formula  functional  remark  log10 of the forward rate constant in s⁻¹ at 200 °C  log10 of the forward rate constant in s⁻¹ at 300 °C  log10 of the forward rate constant in s⁻¹ at 400 °C  log10(k_rev/s⁻¹) at 300 °C, per site at unit coverages  log10 of the reaction probability per incident gas molecule at 300 °C
reaction Mo((CH3)3CN)2(N(CH3)2)2* → Mo((CH3)3CN)(N(CH3)2)2* + (CH3)3CN* on Mo/N-terminated β-Mo2N(001)  harmonic transition-state theory on RPBE//rev-vdW-DF2  the program warned about an electronic state  1.6  3.6  5.1  -0.7  -13.8